BEEF-vdW run on MgPd6Zn5 in Cmmm, neutral Mg-on-Zn antisite (site 3 of 3), 36-atom cell finished: average DOS within approximately ±0.4 eV of the Fermi level = 0.267 states/eV per atom
PBEsol run on MoCr4Ir in F-43m, neutral Mo-on-Ir antisite, 24-atom cell finished: average DOS within approximately ±0.4 eV of the Fermi level = 1.092 states/eV per atom
vdW-DF3-opt2 run on Mo₁₄NbTi in Cmmm, No. 65, neutral vacancy on the Mo sublattice (site 1 of 6), 32-atom simulation cell finished: average DOS within approximately ±0.4 eV of the Fermi level = 0.712 states/eV per atom
BEEF-vdW run on Ti2IrO5 in C2/m, neutral Ti vacancy (site 2 of 2), 48-atom cell finished: average DOS within approximately ±0.4 eV of the Fermi level = 0.373 states/eV per atom, spin polarization ratio near the Fermi energy = 35.71 %, total spin moment per cell = 1.998 Bohr magnetons, max. atomic spin moment ms = 0.415 Bohr magnetons
r2SCAN+SOC run on Al₅Pd in I4/mcm, No. 140, Cd on the Al site (9-fold site), on 1 of 40 sublattice sites finished: average DOS within approximately ±0.4 eV of the Fermi level = 0.263 states/eV per atom
HSE06 run on AuCuGe₂Sr in I4̄m2, No. 119 finished: average DOS within approximately ±0.4 eV of the Fermi level = 0.272 states/eV per atom
HSE12s run on AlCNbW in P3̄m1, No. 164, neutral Al on the Nb site, 32-atom simulation cell finished: average DOS within approximately ±0.4 eV of the Fermi level = 0.320 states/eV per atom
PBEsol run on HfNbRh₆ in P6̄m2, No. 187, Au on the Rh site (site 2 of 2), on 1 of 18 sublattice sites finished: average DOS within approximately ±0.4 eV of the Fermi level = 0.803 states/eV per atom
r2SCAN+SOC run on NTiZr in C2/m, No. 12, neutral native N interstitial, 36-atom simulation cell finished: average DOS within approximately ±0.4 eV of the Fermi level = 0.563 states/eV per atom
r²SCAN run on GaMg₂ in P6̄2m, No. 189 finished: average DOS within approximately ±0.4 eV of the Fermi level = 0.384 states/eV per atom
HSE06 run on B₈Co₄FePd₃ in P1, No. 1 finished: average DOS within approximately ±0.4 eV of the Fermi level = 0.197 states/eV per atom
HSE06 run on Sn2Si5C4Ge3 in P1, neutral C vacancy (site 4 of 4), 28-atom cell finished: average DOS within approximately ±0.4 eV of the Fermi level = 0.139 states/eV per atom
MS1 run on LaRh2Cu4 in I4/mmm, neutral La vacancy, 28-atom cell finished: average DOS within approximately ±0.4 eV of the Fermi level = 0.764 states/eV per atom
r²SCAN run on O₃TiV in P1, No. 1 (remark: not the ground state) finished: average DOS within approximately ±0.4 eV of the Fermi level = 0.334 states/eV per atom, spin polarization ratio near the Fermi energy = -4.71 %, max. atomic spin moment ms = 1.877 Bohr magnetons
AM05 run on CuFe₂Ti₂Zr in I4mm, No. 107 finished: average DOS within approximately ±0.4 eV of the Fermi level = 0.820 states/eV per atom
r²SCAN run on GaMg₁₄Sn in Amm2, No. 38, neutral vacancy on the Mg sublattice (site 7 of 7), 32-atom simulation cell finished: average DOS within approximately ±0.4 eV of the Fermi level = 0.358 states/eV per atom
HSE06 run on Ag₄Ca₃Mg₇ in C2/m, No. 12, Zn on the Mg site (site 4 of 4), on 1 of 21 sublattice sites finished: average DOS within approximately ±0.4 eV of the Fermi level = 0.449 states/eV per atom
r2SCAN+SOC run on Al₂LaY in P4/mmm, No. 123, In on the Al site, on 1 of 16 sublattice sites finished: average DOS within approximately ±0.4 eV of the Fermi level = 0.464 states/eV per atom
r²SCAN run on Ni₃Si₄Ti in Pmc2₁, No. 26, Sb on the Si site (site 3 of 4), 12.5% Sb-doped finished: average DOS within approximately ±0.4 eV of the Fermi level = 0.419 states/eV per atom
PBEsol run on CrMoN₄Ta₂ in P6̄m2, No. 187 finished: average DOS within approximately ±0.4 eV of the Fermi level = 0.443 states/eV per atom
HSE06 run on Ge₂Ni₄Sc₃Si₂ in Immm, No. 71, Cu on the Ni site, 25% Cu-doped finished: average DOS within approximately ±0.4 eV of the Fermi level = 0.343 states/eV per atom
TM run on Au₂MgSrZn in C2, No. 5 finished: average DOS within approximately ±0.4 eV of the Fermi level = 0.465 states/eV per atom
PBEsol run on Ni₂Pd₂Sc₃Ti in F222, No. 22 finished: average DOS within approximately ±0.4 eV of the Fermi level = 0.902 states/eV per atom, enthalpy of mixing ΔH_mix from the I4/mmm end members Sc₃TiPd₄ and Sc₃TiNi₄ = 21.44 meV per atom
r²SCAN run on Ga₃Mg in I4/mmm, No. 139, neutral vacancy on the Ga sublattice (site 1 of 2), 36-atom simulation cell finished: average DOS within approximately ±0.4 eV of the Fermi level = 0.358 states/eV per atom